Computed values

4-formula-unit SrTiO3 perovskite supercell with 1 Nb substituted for Ti and 1 N for O, energetically preferred among sampled configurations, mechanically free, P4 structure by r2SCAN+rVV10 (remark: not checked against measurements) -> fraction of O character at the top of the valence band 0.60, fraction of N character at the top of the valence band 0.31, fraction of Nb character at the top of the valence band 0.05, fraction of Ti character at the bottom of the conduction band 0.76, fraction of Nb character at the bottom of the conduction band 0.19
NH2/NH-terminated amorphous Si3N4 (4.3 NH2/nm², 4.3 NH/nm²), reaction N-H* + GeCl4 → N-GeCl3* + HCl, 1.16 nm² periodic slab model by optB88-vdW//r2SCAN+rVV10 (remark: not checked against measurements; its edge-sharing tetrahedra may be unusually reactive; one patch of a glass that a learned potential made; the slab has a lower form) -> E(separated products) − E(separated reactants) -0.16 eV
gas-phase reaction AlH2(dmap) → AlH2 + dmap, dmap: 1-dimethylamino-2-propoxide by a collision-limit estimate on PBE0-D3(BJ) with Lindemann falloff (remark: not checked against measurements) -> lg(k_upper / s⁻¹) at 300 °C, 100 Pa of N2 -29.5
the gas-phase dissociation SnCl2(NH2)⁻ → SnCl2⁻ + NH2 by ωB97M-V//ωB97X-D3(BJ) (remark: not checked against measurements) -> ΔE_diss(0 K) 3.08 eV
RhAl (Pm-3m), randomly placed Rh vacancies, 2.8 per 100 lattice sites, or 6% of the Rh sites, atoms at rest, averaged over directions by LDA + Kubo-Greenwood on PBEsol geometries (remark: not checked against measurements; the extrapolation to zero broadening is over 20% unsure) -> ρ_res 35.9 micro-ohm cm, ratio of residual resistivity ρ0 to defect content 13 μΩ cm per % of sites
a free-standing (-101) film of 7 cation layers cut from monoclinic (P21/c) ZrO2, bare by HSE06 on r2SCAN+rVV10 geometries (remark: not checked against measurements; the k-mesh can miss a band edge) -> mean IE of the two faces 7.42 eV, average electron affinity (EA) of the top and bottom surfaces 1.94 eV, theoretical bandgap energy (counting any surface states) 5.48 eV
ZnCl2 adsorption on clean Ia-3 In2O3(111), molecular adsorbate, areal density 0.56 nm⁻² by RPBE-D3//r2SCAN+rVV10 (remark: not checked against measurements) -> electronic adsorption energy ΔE_ads, exothermic negative -1.89 eV
two-atom system of uncharged H and Ba in free space, putative electronic ground state by scalar-relativistic r2SCAN -> E(next) − E(lowest) for the electron configurations found at R = 0.05 Å 0.03 eV, E(next) − E(lowest) for the electron configurations found at R = 0.1 Å 0.11 eV, E(next) − E(lowest) for the electron configurations found at R = 0.125 Å 0.27 eV, E(next) − E(lowest) for the electron configurations found at R = 0.15 Å 0.37 eV, E(next) − E(lowest) for the electron configurations found at R = 0.2 Å 0.80 eV, E(next) − E(lowest) for the electron configurations found at R = 0.4 Å 0.58 eV
gas-phase dissociative electron attachment e⁻ + RhCp(thf) → Rh(thf)⁻ (as loosely held pieces) + Cp, thf: tetrahydrofuran by ωB97M-V//ωB97X-D3(BJ) (remark: not checked against measurements) -> reaction threshold energy from thermochemistry at 0 K 2.78 eV
CaIr3Si7 (R-3c), r2SCAN structure by LAK -> Sharvin conductance per unit area through the (0001) plane 0.184 ×10¹⁵ S/m², Sharvin conductance per unit area through the (10-10) plane 0.262 ×10¹⁵ S/m², Sharvin conductance per unit area through the (11-20) plane 0.266 ×10¹⁵ S/m², Sharvin conductance per unit area through the (10-11) plane 0.254 ×10¹⁵ S/m²
monoclinic hafnium oxide (P21/c), complex of substitutional fluorine on the oxygen site and an oxygen vacancy, lowest-energy structure taken separately for each charge by HSE06 (remark: the supercell may bias an open shell's anisotropy; not checked against measurements) -> minimum principal component of the elastic dipole tensor for q = 0 (positive = expansive) -3.4 eV, P2 (q = 0), elastic dipole tensor eigenvalue with P1 ≤ P2 ≤ P3 (positive for expansion) -1.4 eV, highest principal component of the elastic dipole tensor, P_max (charge state 0, positive for expansion of the host) 3.8 eV
HfO2 with the monoclinic P21/c structure, La acceptors on 6.25% of the cation sublattice, O-site vacancies (1.56%) providing charge compensation, polar-phase (001) in-plane lattice, ε∥ = -3%, this phase in its lowest-energy epitaxial orientation, single quasirandom Hf30La2O63 supercell by PBEsol (remark: not checked against measurements) -> shortest edge length of the pseudo-cubic unit cell 4.892 Å, intermediate pseudocubic lattice constant 5.101 Å, longest pseudocubic lattice parameter 5.400 Å
amorphous Ga-Zn oxide (Ga:Zn = 1:1), O atom (bonded to 1 Ga and 3 Zn; 3.93 Å from the defect) at interstitial H (charge -1; as a hydroxyl; nearest metals Ga at 2.4 Å, Ga at 2.5 Å, Zn at 2.5 Å, Ga at 2.7 Å and Ga at 2.9 Å) by r2SCAN (remark: such values missed their lab check; a learned potential made the glass; metals trap two of the electrons, and in HSE06 such forms are almost never as stable as charge +1; includes a lasting rearrangement of the glass; the sign means little, as η is near 1) -> nuclear quadrupole coupling constant C_Q of ¹⁷O 3.38 MHz, EFG asymmetry parameter η 0.99
zinc-blende InP (F-43m), interstitial H, net spin 1 μB at charge 0 and 0 μB at charge -1, in a metastable form at charge 0 by HSE06 (remark: one charge is never the lowest (negative U); such energies were too low in their lab check) -> vertical emission energy for radiative electron capture at charge state 0 0.35 eV, E_abs for electron photoemission to the conduction band from q = -1 (vertical) 1.25 eV, vertical luminescence energy for valence-band hole capture, initial defect charge -1 0.10 eV, vertical hole photoionization energy of the defect in charge state 0 1.00 eV
gaseous NH2, name: amino radical by PBE0-D3(BJ)//ωB97X-D3(BJ) (remark: not checked against measurements) -> ionization energy without geometry relaxation 12.02 eV, vertical electron affinity (VEA) 0.53 eV, adiabatic electron affinity EA_ad 0.54 eV, negative-ion vertical detachment energy 0.53 eV
W at the Σ7 (21-30)[0001] symmetric tilt grain boundary in hcp Ru, substituting for Ru, 1.64 solute atoms per nm² by PBEsol + Landauer transport (remark: the same calculation in r2SCAN missed its lab check on pure metals' clean boundaries; may not be converged) -> RA_doped − RA_clean 0.061 fΩ m², areal resistance 0.640 fΩ m², mean reflection coefficient for electrons 48.3 %, areal Landauer conductance 0.7543 ×10¹⁵ S/m²
cyclo-CH(Si)CHCHCHCH adsorption structure on Ti5Si3(0001) with Si/Ti surface termination by rev-vdW-DF2 (remark: the program warned about an electronic state; some starts fell apart, so it may be short-lived) -> q_Bader(ads) -1.07 e, work function change upon adsorption at one adsorbate per 1.44 nm² -0.40 eV, highest-frequency harmonic mode of the adsorbate 3101 cm^-1
KB6 (Pm-3m), r2SCAN structure by LAK -> product of bulk resistivity and electron mean free path, ρ₀λ, for constant mean free path 17.6 ×10⁻¹⁶ Ω m²
gaseous GeBr4, name: germanium tetrabromide by B2GP-PLYP-D3(BJ)//ωB97X-D3(BJ) -> ionization energy without geometry relaxation 10.76 eV
single Rh adatom on a free-standing pristine 1T-HfS2 monolayer, at the transition state for crossing the sheet by r2SCAN+rVV10 -> perpendicular distance from the mid-plane of the sheet 0.69 Å, Bader charge of Rh -0.08 e, atomic moment of rhodium by Hirshfeld analysis 0.69 Bohr magnetons, total spin magnetic moment 1 Bohr magnetons, nearest-neighbor Rh–S distance 2.34 Å, nearest-neighbor Rh–Hf distance 2.47 Å
aluminum- and fluorine-doped tetragonal HfO2 (space group P42/nmc) with Al on 12.5% of the cation sites and F on 6.25% of the anion sites, relaxed lattice parameters and positions (zero stress), one Hf28Al4O60F4 SQS, no configurational averaging by r2SCAN+rVV10 (remark: this method missed its lab check; the tetragonal cell is distorted, and is tetragonal only on average; the cell is held, and may deform if free; functionals disagree widely) -> mean static relative permittivity at constant strain 33.3, lowest principal low-frequency permittivity at constant strain, electronic plus ionic 17.7, middle principal static relative permittivity at fixed strain 39.8, highest principal static k value at fixed strain 42.4
Mo(NH3)F4_ads → MoF4_ads + NH3_ads on Mo2N(001) (β phase, Mo/N surface termination) by harmonic transition-state theory on RPBE//rev-vdW-DF2 (remark: the program warned about an electronic state; the barrier may be too low, as DFT didn't follow the whole path) -> log₁₀(k_−1/s⁻¹), reverse step, per site with θ = 1 for each reacting adsorbate, T = 300 °C 4.3
otherwise clean 1 ML Ge/Si(001)-(2×1), reaction SiH2CH3* → SiH2* + CH3* (decomposition of an adsorbed fragment; the group's CH3 moves to a surface Ge atom that is two bonds from its site, and its Si atom bonds to a surface Ge atom that is two bonds from its site) at the two atoms of one dimer (Ge-SiH2CH3 and Ge-H), 2.36 nm² simulation cell by HSE06-D3(BJ)//r2SCAN+rVV10 (remark: not checked against measurements; a state with two lone dangling bonds may have a lower, spin-polarized form) -> net energy change on reaction, ΔE 0.19 eV
pristine Mo(110), surface Mo atom (bonded to 10 Mo, and to O of the adsorbate; 0.1 Å above the adsorbate-free surface's top heavy atom; one of 2 alike) beside the adsorbed product of the step MoO2Cl* → MoO2* + Cl* (earlier: MoO2Cl2 dissociates at its bond to Cl), 0.89 nm⁻² coverage by RPBE ΔSCF on r2SCAN+rVV10 geometries (remark: its lab check passed, but had no case like this; the product may have lower forms) -> Mo 3d5/2 BE (vs. EF, one-point calibration to experiment) 227.90 eV, Mo 3d5/2 BE shift from the substrate signal 0.01 eV
a shorted capacitor of tetragonal (P4mm) BaTiO3 (001) between Ir-ended IrAl(001) electrodes, 16 cation planes thick, ending in TiO2 below and BaO above, CsCl-type IrAl strained to fit the film, abrupt single-domain model, polarized toward the top interface, planes counted from the interface that the polarization points away from by r2SCAN+rVV10 (remark: not checked against measurements; the electrode is strained by up to 6.2%) -> PDOS of cation plane 7 at the Fermi level 9.8e-06 per eV per cation, PDOS of cation plane 8 at the Fermi level 1e-07 per eV per cation, PDOS of cation plane 9 at the Fermi level 4e-06 per eV per cation, PDOS of cation plane 10 at the Fermi level 1.4e-07 per eV per cation, PDOS of cation plane 11 at the Fermi level 5e-05 per eV per cation, PDOS of cation plane 12 at the Fermi level 4.1e-06 per eV per cation
Cu2O(100) with 5.6 bridging OH per nm² (a model of copper's native oxide), reaction O-[C6H11]* + HfCl4 → O-HfCl3* + [C6H11]Cl at a full inhibitor layer of 3-hexyne (bound by hexyne + H* → C6H11*; 2.8 per nm²), less one molecule per cell,, 1.43 nm² cell, gas at 10 Pa by transition-state theory on rev-vdW-DF2//r2SCAN+rVV10 (remark: not checked against measurements; a higher saddle may lie on the way; a surface atom is drawn up, over an unknown barrier; an unconfirmed saddle; other bonds change too; with estimated vibrations) -> log10 of the first-order rate constant for reaction of the adsorbed species, in s⁻¹, at 250 °C -18.5
the aqueous conversion of [Fe(C2H2N3)(H2O)5]⁺ (octahedral, quintet, ligand bound by 1 ring N) to [Fe(C2H3N3)(OH)(H2O)4]⁺ (octahedral, quintet, ligand bound by 1 ring N, protonated at ring N), balanced by liquid water; ligand, in any protonation state: 1,2,4-triazole by LC-ωPBE-D3(BJ)/SMD//B3LYP-D4 with no outer waters (remark: not checked against measurements) -> standard Gibbs free energy change at 25 °C 8.7 kJ/mol
Si4O5N2/Si(001) interface with a nearby oxygen vacancy, site in the amorphous Si4O5N2 film, 2.8 Å off interface 1, CN = 2 (Si) by HSE06 (remark: one site in one model; shallow levels aren't counted; includes a wider rearrangement of the stack) -> most stable charge state over the full Si bandgap 0.00 e
H_i in a-In-Ga-O (In:Ga = 3:1), averaged over samples, EF at the CBM, relative to ½H2 by HISS (remark: a learned potential made the glass; not checked against measurements) -> site-minimum formation energy, charge +1 -1.04 eV, formation energy at the most stable site in charge state -1 (hydride only at charge -1) 0.54 eV
Bi-doped 3C-SiC (F-43m, 7.6×10²⁰ cm⁻³, 1.56% of C sites substituted), neutral dopants arranged periodically, fixed undoped r2SCAN cell, without spin-orbit interaction by HSE06 on r2SCAN geometries (remark: this method missed its lab check) -> theoretical carrier-induced bandgap shift at matched electron density (undoped host, uniform neutralising background) -0.034 eV, optical mass of the pristine host at the same free-electron density with compensating jellium 0.332 m0, Drude plasma frequency of the pristine host with the same electron concentration and a uniform compensating background 1.77 eV
gas-phase reaction MoCl4 + HCOOH → Mo(HCOO)Cl3 + HCl by transition-state theory with Eckart tunneling on CCSD(T)//ωB97X-D3(BJ) (remark: the same calculation in ωB97M-V missed its lab check on rates; its basis overbinds saddles with such heavy atoms, so the barrier is probably too low) -> log₁₀ of the second-order rate constant (cm³ molecule⁻¹ s⁻¹) in the infinite-pressure limit at 100 °C -16.8, log₁₀ of the second-order rate constant (cm³ molecule⁻¹ s⁻¹) in the infinite-pressure limit at 200 °C -16.1, log₁₀ of the second-order rate constant (cm³ molecule⁻¹ s⁻¹) in the infinite-pressure limit at 300 °C -15.6, log₁₀ of the second-order rate constant (cm³ molecule⁻¹ s⁻¹) in the infinite-pressure limit at 400 °C -15.2
reaction Ru(PhEt)(chd)(g) → Ru(s) + 19/2 C(s) + 9/2 CH4(g), PhEt: ethylbenzene, chd: 1,3-cyclohexadiene by r2SCAN+rVV10//rev-vdW-DF2 (remark: this method missed its lab check, putting depositions too far uphill) -> reaction energy from total electronic energies -5.65 eV, Gibbs free energy change at 200 °C for gaseous reactants and products each at 1 bar -8.01 eV, Gibbs free energy change at 300 °C for gaseous reactants and products each at 1 bar -8.45 eV, Gibbs free energy change at 400 °C for gaseous reactants and products each at 1 bar -8.86 eV